Simulation summary

triclinic C₁₀H₈ClN₃O₂Zn in P-1 by r2SCAN+rVV10 → elastic constant (C45) -4.0 GPa, elastic constant (C46) -0.3 GPa, elastic constant (C56) 1.1 GPa
orthorhombic La₃Ni₂Cu₉ in Immm by r2SCAN → bulk modulus 92 GPa
monoclinic SbP₂O₇ in P2₁ by r2SCAN → gap slope with pressure 58.9 meV/GPa, computed gap slope with log volume -1.82 eV, computed least direct gap slope with log volume -1.36 eV, log moment slope with log volume -1.51, hydrostatic bulk modulus 30.9 GPa
monoclinic SrBiO₂(NO₃) in Cm by r2SCAN → elastic constant (C44) 19.7 GPa, elastic constant (C55) 17.2 GPa, elastic constant (C66) 19.6 GPa, elastic constant (C15) -3.5 GPa, elastic constant (C25) 0.0 GPa, elastic constant (C35) 1.6 GPa
Pd12Al3Sb in P4/mmm by r2SCAN → colour CIELAB (L*) 83, colour CIELAB (a*) 1, colour CIELAB (b*) -2, colour CIELAB (C*) 2
La(HSO4)3 in P63 by r2SCAN → hole mass (in the ab plane) 40 m_e, hole mass (along c) 2.8 m_e
YMg14Bi in Amm2 by r2SCAN → resistivity times mean free path along worst axis 30.6 ×10⁻¹⁶ Ω m²
monoclinic Pd₄Sn₃Si in Pm by r2SCAN → unscreened plasma energy of free electrons 5.04 eV, least unscreened plasma energy over polarisations 4.61 eV, lowest plasmon 15.49 eV, plasmonic quality −ε1/ε2 at 633 nm 0.06, sunlight absorbed by an opaque piece 39 %, daylight through a 10 nm film 20 %
Hf3SiO8 in I-42m by r2SCAN → distance to the next valence band 0.00 eV
TaNiPd2 in I4/mmm by r2SCAN → unscreened plasma energy of free electrons 4.28 eV, least unscreened plasma energy over polarisations 4.01 eV, lowest plasmon 9.91 eV, sunlight absorbed by an opaque piece 45 %, daylight through a 10 nm film 13 %, width of hyperbolic range 0.00 eV
orthorhombic BaCa₂PtO₅ in Immm by r2SCAN → volume 14 Å³/atom
orthorhombic Ca₃Mg₂ in Fdd2 by r2SCAN → field gradient Vzz (Mg) 0.35 ×10²¹ V/m², field gradient's asymmetry (Mg) 0.88, quadrupole coupling size (Mg) 1.70 MHz, highest NQR line (Mg) 0.458 MHz